First-principles data

BaCl2, (110) film, about 10 Å thick, with Sr for the outermost Ba by GGA-PBE => VBM depth below vacuum 6.39 eV